formula & space group & system & functional & result \\
\hline
SSeSn & #12 & freestanding sheet, 1 layer & PBE+D3(BJ) & electron affinity 5.29 eV \\
InGaSeTe & C2 & (100) surface, 8.4 Å film & PBE & mean distance to the nearest neighbour 2.643 Å; distance between the film's outermost nuclei 7.593 Å; shortest distance between two atoms 2.486 Å \\
BaPtSi3 & I4mm & - & revPBE & density of states within about 0.4 eV of the Fermi level 0.323 states/eV per atom \\
Ga₂In₂P₃Sb & #35 & - & LDA & shear modulus (Hill average) 35.49 GPa; Young's modulus (Hill average) 90.92 GPa; highest zone-centre vibration of the computed cell 326.8 cm⁻¹; energy of mixing from In4SbP3 and Ga4SbP3 in the P-43m structure 20.87 meV/atom; Poisson's ratio (Hill average) 0.281; Vickers hardness (empirical estimate) 5.359 GPa \\